We ran r²SCAN on PbZn2YMg (I-4m2) (remark: without LO-TO splitting) and found that its top zone-centre optical mode is 260 1/cm. We ran PET-OMAD-S (machine-learned potential) on Zn2Sc (P-3m1) (remark: without LO-TO splitting) and found that its top zone-centre optical mode is 253 1/cm.